When an isolated neutral Mn–Cu atom pair (ΔE = E_pair − ΣE_atom, lowest electronic state identified) is calculated with scalar-relativistic CCSD(T) (remark: not checked against measurements), the interaction energy (0.8 Å apart) is 202.8 eV, the interaction energy (0.9 Å apart) is 124.3 eV, the interaction energy (1.2 Å apart) is 31.47 eV, the interaction energy (1.3 Å apart) is 20.61 eV, the interaction energy (1.4 Å apart) is 12.90 eV and the interaction energy (1.5 Å apart) is 8.011 eV.
We ran scalar-relativistic r2SCAN on an isolated pair of neutral Ne and Ta atoms (lowest electronic state found, relative to the separate atoms) (remark: not checked against measurements; lacks spin-orbit coupling, which matters here) and found that its interaction energy (0.8 Å apart) is 193.2 eV, its interaction energy (0.9 Å apart) is 119.5 eV, its interaction energy (1 Å apart) is 76.18 eV, its interaction energy (1.1 Å apart) is 49.22 eV, its interaction energy (1.2 Å apart) is 31.95 eV and its interaction energy (1.3 Å apart) is 20.80 eV.
When an isolated neutral O–Mn atom pair (ΔE = E_pair − ΣE_atom, lowest electronic state identified) is calculated with scalar-relativistic CCSD(T) (remark: not checked against measurements), the interaction energy (0.9 Å apart) is 36.29 eV, the interaction energy (1 Å apart) is 20.47 eV, the interaction energy (1.1 Å apart) is 10.61 eV, the interaction energy (1.2 Å apart) is 4.551 eV, the interaction energy (1.3 Å apart) is 0.381 eV and the interaction energy (1.4 Å apart) is -1.910 eV.
We ran scalar-relativistic MP2 on an isolated neutral Re–Pt atom pair (ΔE = E_pair − ΣE_atom, lowest electronic state identified) (remark: not checked against measurements; lacks spin-orbit coupling, which matters here; less sure, as one determinant describes the pair poorly) and found that its interaction energy (2.2 Å apart) is -3.100 eV.